## C<sub>2</sub>H<sub>4</sub> on θ = 0.25 ML O (hcp hollows, 2×2) on Ru(0001), molecular adsorption, coverage 0.99 nm⁻²
r²SCAN+rVV10 results
shortest bond from adsorbate C to surface Ru: 2.27 Å
maximum change in C–C bond length upon adsorption: 0.071 Å
largest C-H bond length change upon adsorption: 0.003 Å